Simulation summary

formula; space group; system; functional; remark; isotropic ¹⁷⁷Hf hyperfine coupling a [MHz]; axial ¹⁷⁷Hf hyperfine coupling b (A∥ = a + 2b) [MHz]
monoclinic HfO2; P2_1/c; Si(Hf)–Sr(Hf) complex, charge -1, spin 1/2, about C1 symmetry, nucleus: Hf with 7 O at 1.99 to 2.27 Å, 2.16 Å from the atom with the most spin; DD-PBE0 on HSE06 geometries; "this charge is never the stable one; the isotropic part lacks core polarization"; -18.8; -0.75